{"formula": "Ca3In2Te4", "sg": "R-3m", "xc": "DFT (r2SCAN)", "average volume per atom [A^3/atom]": 33.6}
{"formula": "RbBaHfTaO6", "sg": "P4/nmm", "xc": "DFT (r2SCAN)", "magnetic moment [μB per atom]": 0.00}
{"formula": "Ac4Ni3O9", "sg": "I4mm", "xc": "hybrid DFT (HSE06)", "calculated smallest direct gap [eV]": 2.01}
{"formula": "Ba2MgCl6", "sg": "P21/c", "xc": "DD-r2SCANH with spin-orbit coupling", "minimum direct energy gap less the fundamental gap with the dielectric-dependent hybrid DD-r²SCANH [eV]": 0.00}
{"formula": "Tl4CaO3", "sg": "R3m", "xc": "r2SCAN+rVV10", "ΔE_f [eV per atom]": -1.33}
{"formula": "TlCoCl3", "sg": "R-3c", "xc": "hybrid DFT (HSE06)", "calculated smallest direct gap [eV]": 4.11, "ρ_calc [g/cc]": 5.15}
{"formula": "CaLu2O4", "sg": "Cmcm", "xc": "DFT (PBEsol)", "ΔE_f [eV per atom]": -3.41}
{"formula": "RbAl(SO4)2", "sg": "P-3m1", "xc": "DFT (r2SCAN)", "ρ_calc [g/cc]": 2.93, "signed distance to the hull of all other phases (positive above) [meV/atom]": 36, "atomization energy per atom [eV per atom]": 4.75}
{"formula": "CaYMnGe2", "sg": "Cmcm", "case": "double counting: fixed, kelvin: 600", "xc": "PBEsol+DMFT at 600 K with a fixed double counting, paramagnetic", "band gap of the paramagnetic state from DMFT [eV]": 0.0, "largest long-lived local moment along one axis in paramagnetic DMFT [μB]": 3.5, "largest instantaneous local magnetic moment along one axis from DMFT [μB]": 3.63}
{"formula": "YTiGe", "sg": "I4/mmm", "xc": "DFT (r2SCAN)", "ρ_calc [g/cc]": 5.47, "signed distance to the hull of all other phases (positive above) [meV/atom]": -50, "atomization energy per atom [eV per atom]": 5.04, "total density of states (TDOS) at E_F [per eV per atom]": 0.45}
{"formula": "NaNbB4", "sg": "Immm", "xc": "DFT (PBE)", "average volume per atom [A^3/atom]": 10.1}
{"formula": "Li2Cu3MgO6", "sg": "P-1", "xc": "DFT (r2SCAN)", "magnetic moment [μB per atom]": 0.00}
{"formula": "AuSc2F8", "sg": "C2/m", "xc": "r2SCAN+rVV10", "modulus of rigidity [GPa]": 23.3, "Young modulus [GPa]": 59.3}
{"formula": "CaMn4Sn2", "sg": "P42/mnm", "xc": "DFT (r2SCAN)", "average volume per atom [A^3/atom]": 20.7}
{"formula": "LaAl3Ge3", "sg": "P63/mmc", "xc": "DFT (r2SCAN)", "magnetic moment [μB per atom]": 0.00}
{"formula": "Li4SrN2", "sg": "I41/amd", "xc": "DFT (r2SCAN)", "exothermicity of the O2 uptake reaction [eV per molecule]": 10.01, "O2 mass uptake (step 1) [%]": 22.3}
{"formula": "NaCrO2", "sg": "R3m", "xc": "r2SCAN+U", "maximum local moment m_max [μB]": 2.44, "magnetisation μ_0M [T]": 0.00, "energy of the lowest non-ferromagnetic order relative to the ferromagnetic state [meV per magnetic atom]": -28}
{"formula": "Ti3Nb2RhSn3", "sg": "P63/mcm", "xc": "DFT (r2SCAN)", "ΔE_f [eV per atom]": -0.38}
{"formula": "Na2Au8Zn9", "sg": "R-3m", "xc": "DFT (r2SCAN)", "average volume per atom [A^3/atom]": 17.0}
{"formula": "LiBeH3", "sg": "Cc", "xc": "DFT (r2SCAN)", "ΔE_f [eV per atom]": -0.24}
{"formula": "Ca2PdGe2O7", "sg": "C2/c", "xc": "the learned potential PET-MAD, at its own relaxed structure and not DFT's", "volume after relaxation with a machine learning potential [A^3/atom]": 12.91, "ML-potential energy of formation for structures optimised with the same potential [eV per atom]": -2.168, "formation energy with respect to competing phases, with relaxations and energies from the same ML interatomic potential [meV/atom]": 54}
{"formula": "RbBF4", "sg": "P42/nmc", "xc": "hybrid DFT (HSE06)", "calculated band gap [eV]": 10.09}
{"formula": "NaCuFe2Se3S", "sg": "P1", "xc": "DFT (r2SCAN)", "maximum local moment m_max [μB]": 3.36, "magnetisation μ_0M [T]": 0.00, "energy of the lowest non-ferromagnetic order relative to the ferromagnetic state [meV per magnetic atom]": -401}
{"formula": "Y2Mg2Ru", "sg": "I4/mmm", "xc": "DFT (PBE)", "modulus of rigidity [GPa]": 28, "Young modulus [GPa]": 72}